DFT results

## Ca<sub>3</sub>PbCu<sub>4</sub>As<sub>4</sub>F<sub>4</sub> (#107)
DFT-LDA results
electronic DOS in a window of about ±0.4 eV centered on the Fermi energy: 0.391 states/eV per atom

## Ti2TaFe (P4/mmm)
r2SCAN+rVV10 results
electronic DOS in a window of about ±0.4 eV centered on the Fermi energy: 0.766 states/eV per atom

## La2PdCu3Ge4 (P-4m2)
SOGGA results
electronic DOS in a window of about ±0.4 eV centered on the Fermi energy: 0.430 states/eV per atom

## Cu<sub>3</sub>SbTe<sub>4</sub> (#42)
r2SCAN meta-GGA results
electronic DOS in a window of about ±0.4 eV centered on the Fermi energy: 0.343 states/eV per atom

## ZrNiSi<sub>2</sub> (#63), point defect Cu<sub>Ni</sub>, 1 out of 8
BLYP results
electronic DOS in a window of about ±0.4 eV centered on the Fermi energy: 0.281 states/eV per atom

## Ca<sub>2</sub>AgGa<sub>3</sub>Ge<sub>4</sub> (#21), point defect Sn<sub>Ga</sub> (4-fold site), 1 out of 9
HSE06 hybrid DFT results
electronic DOS in a window of about ±0.4 eV centered on the Fermi energy: 0.250 states/eV per atom

## NpPd2Si2 (I4/mmm), Zn substituting for Si, 1 in 10
DFT (PBEsol) results
remark: not the ground state
electronic DOS in a window of about ±0.4 eV centered on the Fermi energy: 1.664 states/eV per atom
spin polarisation near the Fermi level: 60.79 %
M<sub>tot</sub> per cell: 19.27 μB
maximum local spin moment: 3.446 μB

## Sc<sub>5</sub>GaTe<sub>4</sub> (#87), point defect Va<sub>Te</sub><sup>0</sup>, 30 atoms per supercell
r2SCAN meta-GGA results
electronic DOS in a window of about ±0.4 eV centered on the Fermi energy: 0.531 states/eV per atom

## Ca2Pt3NiGe4 (P-4m2), neutral Pt vacancy (4-fold site), 30-atom cell
r2SCAN meta-GGA results
electronic DOS in a window of about ±0.4 eV centered on the Fermi energy: 0.467 states/eV per atom

## Ta<sub>4</sub>W<sub>3</sub>Ru (#47), point defect Va<sub>W</sub><sup>0</sup> (site 2 of 2), 32 atoms per supercell
HSE06 hybrid DFT results
electronic DOS in a window of about ±0.4 eV centered on the Fermi energy: 0.491 states/eV per atom

## NbPd<sub>14</sub>Ag (#123), point defect Va<sub>Pd</sub><sup>0</sup> (site 3 of 5), 32 atoms per supercell
r2SCAN+SOC results
electronic DOS in a window of about ±0.4 eV centered on the Fermi energy: 1.020 states/eV per atom

## Y<sub>2</sub>PTe (#166), point defect As<sub>P</sub>, 14.3% As doping
DFT (PBEsol) results
electronic DOS in a window of about ±0.4 eV centered on the Fermi energy: 0.349 states/eV per atom

## ordered Ta<sub>0.5</sub>Nb<sub>0.5</sub>Sn<sub>2</sub> (#140), point defect Pb<sub>Sn</sub>, 1 out of 16
HSE06 hybrid DFT results
electronic DOS in a window of about ±0.4 eV centered on the Fermi energy: 0.436 states/eV per atom

## In<sub>12</sub>Al<sub>11</sub>GeP<sub>20</sub>Sb<sub>4</sub> (#156)
DFT (PBEsol) results
electronic DOS in a window of about ±0.4 eV centered on the Fermi energy: 0.108 states/eV per atom

## Mg<sub>5</sub>Sc<sub>6</sub>Al (#65), point defect Va<sub>Sc</sub><sup>0</sup> (next to 2 Al, 6 Mg and 6 Sc), 36 atoms per supercell
HSE06 hybrid DFT results
electronic DOS in a window of about ±0.4 eV centered on the Fermi energy: 0.724 states/eV per atom

## Ta<sub>2</sub>MoN<sub>3</sub> (#189), point defect Va<sub>N</sub><sup>0</sup>, 36 atoms per supercell
SCAN+rVV10 results
electronic DOS in a window of about ±0.4 eV centered on the Fermi energy: 0.414 states/eV per atom

## La<sub>2</sub>Pd<sub>2</sub>In (#127)
MN15-L results
electronic DOS in a window of about ±0.4 eV centered on the Fermi energy: 0.682 states/eV per atom

## NbIr (#62)
r2SCAN meta-GGA results
electronic DOS in a window of about ±0.4 eV centered on the Fermi energy: 0.627 states/eV per atom

## Au<sub>2</sub>Ag<sub>2</sub>Sn (#15)
DFT (PBEsol) results
electronic DOS in a window of about ±0.4 eV centered on the Fermi energy: 0.276 states/eV per atom

## Pt<sub>2</sub>NiCu<sub>5</sub> (#55)
r2SCAN meta-GGA results
electronic DOS in a window of about ±0.4 eV centered on the Fermi energy: 0.695 states/eV per atom

## La<sub>2</sub>NiS (#63), point defect S<sub>i</sub><sup>0</sup>, 32 atoms per supercell
r2SCAN meta-GGA results
electronic DOS in a window of about ±0.4 eV centered on the Fermi energy: 0.665 states/eV per atom

## Ta<sub>2</sub>Ti<sub>5</sub>WMo<sub>4</sub> (#139)
HSE06 hybrid DFT results
electronic DOS in a window of about ±0.4 eV centered on the Fermi energy: 1.010 states/eV per atom

## CdI2-type ZrTe<sub>2</sub>
HSE06 hybrid DFT results
electronic DOS in a window of about ±0.4 eV centered on the Fermi energy: 0.168 states/eV per atom

## VPd<sub>2</sub>Ag (#65)
LDA (VWN) results
electronic DOS in a window of about ±0.4 eV centered on the Fermi energy: 0.891 states/eV per atom

## Ba<sub>2</sub>SrMg (#123), point defect In<sub>Mg</sub>, 1 out of 8
DFT (PBEsol) results
electronic DOS in a window of about ±0.4 eV centered on the Fermi energy: 1.271 states/eV per atom

## BaRhPt2Ga4 (R-3m), Cu substituting for Rh, 1 in 4
r2SCAN meta-GGA results
electronic DOS in a window of about ±0.4 eV centered on the Fermi energy: 0.355 states/eV per atom

## Cr<sub>4</sub>Al<sub>3</sub> (#139)
DFT (PBEsol) results
electronic DOS in a window of about ±0.4 eV centered on the Fermi energy: 0.577 states/eV per atom
spin polarisation near the Fermi level: -0.79 %
maximum local spin moment: 0.783 μB

## Ta<sub>6</sub>NbWC<sub>4</sub>N<sub>4</sub> (#42)
r2SCAN+SOC results
electronic DOS in a window of about ±0.4 eV centered on the Fermi energy: 0.421 states/eV per atom

## Sr2Pt3GaSi4 (P-4m2)
r2SCAN meta-GGA results
electronic DOS in a window of about ±0.4 eV centered on the Fermi energy: 0.349 states/eV per atom

## Mg<sub>2</sub>Pt<sub>9</sub>Ag (#123), point defect In<sub>Mg</sub>, 1 out of 8
DFT (PBEsol) results
electronic DOS in a window of about ±0.4 eV centered on the Fermi energy: 0.762 states/eV per atom

## ordered Hf<sub>2</sub>In<sub>0.5</sub>Ga<sub>0.5</sub> (#124), point defect Va<sub>Hf</sub><sup>0</sup>, 24 atoms per supercell
r2SCAN meta-GGA results
electronic DOS in a window of about ±0.4 eV centered on the Fermi energy: 0.822 states/eV per atom

## TaIrCo<sub>6</sub> (#123), point defect Va<sub>Co</sub><sup>0</sup> (next to 8 Co and 4 Ir), 32 atoms per supercell
EV93 results
electronic DOS in a window of about ±0.4 eV centered on the Fermi energy: 1.155 states/eV per atom
spin polarisation near the Fermi level: -38.37 %
M<sub>tot</sub> per cell: 31.37 μB
maximum local spin moment: 1.718 μB